scalar-relativistic r2SCAN predicts that the isolated neutral He–N diatomic system (lowest electronic state identified) has a highest occupied one-electron energy level at an internuclear separation of 0.6 Å of -7.34 eV, a highest occupied one-electron energy level at an internuclear separation of 0.7 Å of -6.98 eV, a highest occupied one-electron energy level at an internuclear separation of 0.8 Å of -6.66 eV, a highest occupied one-electron energy level at an internuclear separation of 0.9 Å of -6.40 eV, a highest occupied one-electron energy level at an internuclear separation of 1 Å of -6.21 eV and a highest occupied one-electron energy level at an internuclear separation of 1.1 Å of -6.08 eV.

scalar-relativistic r2SCAN predicts that the isolated neutral Ru–Ir diatomic system (lowest electronic state identified) has a highest occupied one-electron energy level at an internuclear separation of 0.4 Å of -4.32 eV, a highest occupied one-electron energy level at an internuclear separation of 0.45 Å of -3.67 eV, a highest occupied one-electron energy level at an internuclear separation of 0.5 Å of -3.45 eV, a highest occupied one-electron energy level at an internuclear separation of 0.6 Å of -3.91 eV, a highest occupied one-electron energy level at an internuclear separation of 0.7 Å of -3.80 eV and a highest occupied one-electron energy level at an internuclear separation of 0.8 Å of -4.90 eV.

scalar-relativistic r2SCAN predicts that the isolated neutral Zr–Pb diatomic system (lowest electronic state identified) has a highest occupied one-electron energy level at an internuclear separation of 1.4 Å of -3.69 eV, a highest occupied one-electron energy level at an internuclear separation of 1.5 Å of -4.25 eV, a highest occupied one-electron energy level at an internuclear separation of 1.6 Å of -4.20 eV, a highest occupied one-electron energy level at an internuclear separation of 1.8 Å of -3.98 eV, a highest occupied one-electron energy level at an internuclear separation of 2 Å of -3.86 eV and a highest occupied one-electron energy level at an internuclear separation of 2.2 Å of -4.34 eV.

scalar-relativistic r2SCAN predicts that an isolated pair of neutral Sc and Ti atoms (lowest electronic state found) has a highest occupied one-electron energy level at an internuclear separation of 0.2 Å of -3.69 eV, a highest occupied one-electron energy level at an internuclear separation of 0.25 Å of -5.86 eV, a highest occupied one-electron energy level at an internuclear separation of 0.3 Å of -5.60 eV, a highest occupied one-electron energy level at an internuclear separation of 0.35 Å of -3.84 eV, a highest occupied one-electron energy level at an internuclear separation of 0.4 Å of -3.07 eV and a highest occupied one-electron energy level at an internuclear separation of 0.45 Å of -2.95 eV.

scalar-relativistic r2SCAN gives the isolated neutral Li–Tl diatomic system (lowest electronic state identified) a highest occupied one-electron energy level at an internuclear separation of 0.4 Å of -5.72 eV, a highest occupied one-electron energy level at an internuclear separation of 0.45 Å of -5.68 eV, a highest occupied one-electron energy level at an internuclear separation of 0.5 Å of -5.67 eV, a highest occupied one-electron energy level at an internuclear separation of 0.6 Å of -5.64 eV, a highest occupied one-electron energy level at an internuclear separation of 0.7 Å of -5.45 eV and a highest occupied one-electron energy level at an internuclear separation of 0.8 Å of -5.08 eV.

scalar-relativistic r2SCAN gives the isolated neutral V–Hg diatomic system (lowest electronic state identified) a highest occupied one-electron energy level at an internuclear separation of 0.3 Å of -5.69 eV, a highest occupied one-electron energy level at an internuclear separation of 0.35 Å of -5.24 eV, a highest occupied one-electron energy level at an internuclear separation of 0.4 Å of -3.49 eV, a highest occupied one-electron energy level at an internuclear separation of 0.45 Å of -3.70 eV, a highest occupied one-electron energy level at an internuclear separation of 0.5 Å of -3.58 eV and a highest occupied one-electron energy level at an internuclear separation of 0.6 Å of -3.88 eV.

scalar-relativistic r2SCAN gives the isolated neutral Ti–Pd diatomic system (lowest electronic state identified) a highest occupied one-electron energy level at an internuclear separation of 1.2 Å of -3.20 eV, a highest occupied one-electron energy level at an internuclear separation of 1.3 Å of -3.34 eV, a highest occupied one-electron energy level at an internuclear separation of 1.4 Å of -3.43 eV, a highest occupied one-electron energy level at an internuclear separation of 1.5 Å of -3.49 eV, a highest occupied one-electron energy level at an internuclear separation of 1.6 Å of -3.55 eV and a highest occupied one-electron energy level at an internuclear separation of 1.8 Å of -3.59 eV.

scalar-relativistic r2SCAN predicts that the isolated neutral Na–S diatomic system (lowest electronic state identified) has a highest occupied one-electron energy level at an internuclear separation of 1.5 Å of -4.98 eV, a highest occupied one-electron energy level at an internuclear separation of 1.6 Å of -5.18 eV, a highest occupied one-electron energy level at an internuclear separation of 1.8 Å of -4.90 eV, a highest occupied one-electron energy level at an internuclear separation of 2 Å of -4.72 eV and a highest occupied one-electron energy level at an internuclear separation of 2.2 Å of -4.47 eV.

scalar-relativistic r2SCAN gives the isolated neutral S–Hg diatomic system (lowest electronic state identified) a highest occupied one-electron energy level at an internuclear separation of 0.7 Å of -2.82 eV, a highest occupied one-electron energy level at an internuclear separation of 0.8 Å of -5.60 eV, a highest occupied one-electron energy level at an internuclear separation of 0.9 Å of -7.32 eV, a highest occupied one-electron energy level at an internuclear separation of 1 Å of -6.95 eV, a highest occupied one-electron energy level at an internuclear separation of 1.1 Å of -6.61 eV and a highest occupied one-electron energy level at an internuclear separation of 1.2 Å of -6.40 eV.

scalar-relativistic r2SCAN predicts that the isolated neutral Zr–Os diatomic system (lowest electronic state identified) has a highest occupied one-electron energy level at an internuclear separation of 0.8 Å of -2.99 eV, a highest occupied one-electron energy level at an internuclear separation of 0.9 Å of -3.28 eV, a highest occupied one-electron energy level at an internuclear separation of 1 Å of -3.39 eV, a highest occupied one-electron energy level at an internuclear separation of 1.1 Å of -3.39 eV, a highest occupied one-electron energy level at an internuclear separation of 1.2 Å of -3.37 eV and a highest occupied one-electron energy level at an internuclear separation of 1.3 Å of -3.41 eV.

scalar-relativistic r2SCAN gives an isolated pair of neutral Be and In atoms (lowest electronic state found) a highest occupied one-electron energy level at an internuclear separation of 1.5 Å of -5.07 eV, a highest occupied one-electron energy level at an internuclear separation of 1.6 Å of -4.90 eV, a highest occupied one-electron energy level at an internuclear separation of 1.8 Å of -4.61 eV, a highest occupied one-electron energy level at an internuclear separation of 2 Å of -4.30 eV, a highest occupied one-electron energy level at an internuclear separation of 2.2 Å of -4.04 eV and a highest occupied one-electron energy level at an internuclear separation of 2.4 Å of -3.83 eV.

scalar-relativistic r2SCAN gives the isolated neutral Ne–Nb diatomic system (lowest electronic state identified) a highest occupied one-electron energy level at an internuclear separation of 0.2 Å of -2.80 eV, a highest occupied one-electron energy level at an internuclear separation of 0.25 Å of -2.89 eV, a highest occupied one-electron energy level at an internuclear separation of 0.3 Å of -2.94 eV, a highest occupied one-electron energy level at an internuclear separation of 0.35 Å of -2.96 eV, a highest occupied one-electron energy level at an internuclear separation of 0.4 Å of -2.97 eV and a highest occupied one-electron energy level at an internuclear separation of 0.45 Å of -2.93 eV.

scalar-relativistic r2SCAN predicts that the isolated neutral Al–Y diatomic system (lowest electronic state identified) has a highest occupied one-electron energy level at an internuclear separation of 0.2 Å of -1.50 eV, a highest occupied one-electron energy level at an internuclear separation of 0.25 Å of -5.47 eV, a highest occupied one-electron energy level at an internuclear separation of 0.3 Å of -5.49 eV, a highest occupied one-electron energy level at an internuclear separation of 0.35 Å of -4.57 eV, a highest occupied one-electron energy level at an internuclear separation of 0.4 Å of -3.83 eV and a highest occupied one-electron energy level at an internuclear separation of 0.45 Å of -3.16 eV.

scalar-relativistic r2SCAN predicts that the isolated neutral Ar–K diatomic system (lowest electronic state identified) has a highest occupied one-electron energy level at an internuclear separation of 1.6 Å of -2.45 eV, a highest occupied one-electron energy level at an internuclear separation of 1.8 Å of -2.39 eV, a highest occupied one-electron energy level at an internuclear separation of 2 Å of -2.37 eV, a highest occupied one-electron energy level at an internuclear separation of 2.2 Å of -2.36 eV, a highest occupied one-electron energy level at an internuclear separation of 2.4 Å of -2.36 eV and a highest occupied one-electron energy level at an internuclear separation of 2.6 Å of -2.37 eV.

scalar-relativistic r2SCAN predicts that an isolated pair of neutral B and Te atoms (lowest electronic state found) has a highest occupied one-electron energy level at an internuclear separation of 1 Å of -3.00 eV, a highest occupied one-electron energy level at an internuclear separation of 1.1 Å of -3.88 eV, a highest occupied one-electron energy level at an internuclear separation of 1.2 Å of -4.71 eV, a highest occupied one-electron energy level at an internuclear separation of 1.3 Å of -5.36 eV, a highest occupied one-electron energy level at an internuclear separation of 1.4 Å of -5.83 eV and a highest occupied one-electron energy level at an internuclear separation of 1.5 Å of -6.19 eV.

scalar-relativistic r2SCAN predicts that the isolated neutral Ca–Zn diatomic system (lowest electronic state identified) has a highest occupied one-electron energy level at an internuclear separation of 1.1 Å of -3.45 eV, a highest occupied one-electron energy level at an internuclear separation of 1.2 Å of -3.37 eV, a highest occupied one-electron energy level at an internuclear separation of 1.3 Å of -3.28 eV, a highest occupied one-electron energy level at an internuclear separation of 1.4 Å of -3.17 eV, a highest occupied one-electron energy level at an internuclear separation of 1.5 Å of -3.04 eV and a highest occupied one-electron energy level at an internuclear separation of 1.6 Å of -2.91 eV.

scalar-relativistic r2SCAN predicts that the isolated neutral Ca–Xe diatomic system (lowest electronic state identified) has a highest occupied one-electron energy level at an internuclear separation of 2 Å of -3.02 eV, a highest occupied one-electron energy level at an internuclear separation of 2.2 Å of -3.04 eV, a highest occupied one-electron energy level at an internuclear separation of 2.4 Å of -3.06 eV, a highest occupied one-electron energy level at an internuclear separation of 2.6 Å of -3.10 eV, a highest occupied one-electron energy level at an internuclear separation of 2.8 Å of -3.17 eV and a highest occupied one-electron energy level at an internuclear separation of 3 Å of -3.25 eV.

scalar-relativistic r2SCAN gives the isolated neutral Ge–Sb diatomic system (lowest electronic state identified) a highest occupied one-electron energy level at an internuclear separation of 0.7 Å of -2.35 eV, a highest occupied one-electron energy level at an internuclear separation of 0.8 Å of -2.09 eV, a highest occupied one-electron energy level at an internuclear separation of 0.9 Å of -2.31 eV, a highest occupied one-electron energy level at an internuclear separation of 1 Å of -2.74 eV, a highest occupied one-electron energy level at an internuclear separation of 1.1 Å of -3.24 eV and a highest occupied one-electron energy level at an internuclear separation of 1.2 Å of -3.74 eV.

scalar-relativistic r2SCAN predicts that the isolated neutral B–Se diatomic system (lowest electronic state identified) has a highest occupied one-electron energy level at an internuclear separation of 0.8 Å of -2.83 eV, a highest occupied one-electron energy level at an internuclear separation of 0.9 Å of -3.91 eV, a highest occupied one-electron energy level at an internuclear separation of 1 Å of -4.99 eV, a highest occupied one-electron energy level at an internuclear separation of 1.1 Å of -5.76 eV, a highest occupied one-electron energy level at an internuclear separation of 1.2 Å of -6.25 eV and a highest occupied one-electron energy level at an internuclear separation of 1.3 Å of -6.61 eV.

scalar-relativistic r2SCAN predicts that the isolated neutral Tc–Rh diatomic system (lowest electronic state identified) has a highest occupied one-electron energy level at an internuclear separation of 0.3 Å of -5.03 eV, a highest occupied one-electron energy level at an internuclear separation of 0.35 Å of -3.94 eV, a highest occupied one-electron energy level at an internuclear separation of 0.4 Å of -4.08 eV, a highest occupied one-electron energy level at an internuclear separation of 0.45 Å of -4.06 eV, a highest occupied one-electron energy level at an internuclear separation of 0.5 Å of -4.87 eV and a highest occupied one-electron energy level at an internuclear separation of 0.6 Å of -4.08 eV.

scalar-relativistic r2SCAN predicts that the isolated neutral Mg–Zr diatomic system (lowest electronic state identified) has a highest occupied one-electron energy level at an internuclear separation of 0.5 Å of -2.64 eV, a highest occupied one-electron energy level at an internuclear separation of 0.6 Å of -4.30 eV, a highest occupied one-electron energy level at an internuclear separation of 0.7 Å of -4.57 eV, a highest occupied one-electron energy level at an internuclear separation of 0.8 Å of -4.38 eV, a highest occupied one-electron energy level at an internuclear separation of 0.9 Å of -3.71 eV and a highest occupied one-electron energy level at an internuclear separation of 1 Å of -3.67 eV.

scalar-relativistic r2SCAN gives the isolated neutral He–Ge diatomic system (lowest electronic state identified) a highest occupied one-electron energy level at an internuclear separation of 2.2 Å of -4.64 eV and a highest occupied one-electron energy level at an internuclear separation of 2.4 Å of -4.66 eV.

scalar-relativistic r2SCAN predicts that the isolated neutral Sr–Sb diatomic system (lowest electronic state identified) has a highest occupied one-electron energy level at an internuclear separation of 0.3 Å of -4.10 eV, a highest occupied one-electron energy level at an internuclear separation of 0.35 Å of -3.46 eV, a highest occupied one-electron energy level at an internuclear separation of 0.4 Å of -3.65 eV, a highest occupied one-electron energy level at an internuclear separation of 0.45 Å of -3.71 eV, a highest occupied one-electron energy level at an internuclear separation of 0.5 Å of -3.87 eV and a highest occupied one-electron energy level at an internuclear separation of 0.6 Å of -3.69 eV.

scalar-relativistic r2SCAN predicts that an isolated pair of neutral Cu and Os atoms (lowest electronic state found) has a highest occupied one-electron energy level at an internuclear separation of 0.8 Å of -4.72 eV, a highest occupied one-electron energy level at an internuclear separation of 0.9 Å of -4.77 eV, a highest occupied one-electron energy level at an internuclear separation of 1 Å of -4.79 eV, a highest occupied one-electron energy level at an internuclear separation of 1.1 Å of -4.75 eV, a highest occupied one-electron energy level at an internuclear separation of 1.2 Å of -4.09 eV and a highest occupied one-electron energy level at an internuclear separation of 1.3 Å of -4.12 eV.